DFT results

crystal; space group; method; modulus of elasticity in shear [GPa]; elastic modulus (E) [GPa]
Fe3Pt4Al; Pmmm, orthorhombic; r2SCAN; 82; 218
Ga8Sb7N; F-43m, cubic; r2SCAN+rVV10; 24; 64
Y4Pt3Zn; Pmm2, orthorhombic; r2SCAN; 31; 84
Ti3SnO7; P21, monoclinic; r2SCAN; 72; 185
Zr2V3Si4; P21/c, monoclinic; r2SCAN; 123; 299
Mg3TiIn8Sn4As16; I-4m2, tetragonal; r2SCAN+rVV10; 25; 66
Cd2P2O7 (cadmium pyrophosphate); P-1, triclinic; r2SCAN; 35; 90
Zr11Os4; Fm-3m, cubic; r2SCAN; 42; 116
NaSn3Se4; I4/mmm, tetragonal; r2SCAN+rVV10; 25; 65
CaTi3N4; I4/mmm, tetragonal; r2SCAN; 175; 421
LaNi2ZnAl4; Immm, orthorhombic; r2SCAN; 58; 146
Li5Sr2Pd5; Pmmm; r2SCAN; 25; 65
Y3AgN; Pm-3m, cubic; r2SCAN; 47; 119
Sc3ZrO6; Ia-3; r2SCAN+rVV10; 73; 194
Ba2O(SeO4); P21/c, monoclinic; PBEsol; 20; 52
CaRu2B2; I4/mmm, tetragonal; r2SCAN; 48; 126